Computed values

Crystal  Space group  System  Functional  Remark  Result
trigonal AgPtPd  P3m1  -  r2SCAN  -  platinum electric field gradient (Vzz) -8.84 ×10²¹ V/m²; EFG asymmetry (Pt) 0.00
4H-SiC with an a-Al0.9Hf0.1O1.55 overlayer  -  -  r2SCAN  a learned potential made the glass  gate dielectric density 3.883 g/cm^3; high-frequency dielectric constant of the insulator 2.891
monoclinic vanadium(III) fluoride  C2/c  -  r2SCAN+SOC  -  m_orb(V) for M ∥ [1 0 −1] -0.040 μB
monoclinic palladium sulfite  P21/m  300 K  r2SCAN+rVV10  -  lattice thermal conductivity along the a axis within a single 100 nm grain 2.5 W m⁻¹ K⁻¹; κL ∥ b (within one 100 nm grain) 12 W m⁻¹ K⁻¹; grain-interior phonon thermal conductivity parallel to c at 100 nm grain size 6.5 W m⁻¹ K⁻¹